{"formula": "amorphous InGaZnO4", "case": "O atom (bonded to 1 In, 2 Ga and 1 Zn; 2.91 Å from the defect) at an O vacancy (charge +2; the missing O was bonded to 2 In and 1 Ga; nearest metals Ga at 2.4 Å, In at 2.5 Å, In at 2.5 Å, Ga at 3.0 Å and Zn at 3.1 Å)", "xc": "LAK on r2SCAN geometries", "remark": "such values missed their lab check; a learned potential made the glass", "¹⁷O quadrupole coupling C_Q (eQV_zz/h) [MHz]": 2.45}